Simulation summary

With r2SCAN, we obtain for Rb2BaBi2O7 in I4/mmm a magnitude of e²qQ/h at the Ba site of 9.43 MHz, a frequency of the uppermost Ba NQR line of 4.71 MHz, an electric field gradient V_zz at Bi of -28.7 ×10²¹ V/m², an electric field gradient asymmetry η at the bismuth nucleus of 0.00, a magnitude of e²qQ/h at the Bi site of 293 MHz and a frequency of the uppermost Bi NQR line of 48.8 MHz.

Calculations on ScTi2Zn6 intermetallic in No. 191 with r2SCAN yield a magnitude of e²qQ/h at the Ti site of 32.7 MHz, a frequency of the uppermost Ti NQR line of 7.01 MHz, an electric field gradient V_zz at Zn of 5.93 ×10²¹ V/m², an electric field gradient asymmetry η at the zinc nucleus of 0.01, a magnitude of e²qQ/h at the Zn site of 17.5 MHz and a frequency of the uppermost Zn NQR line of 5.25 MHz.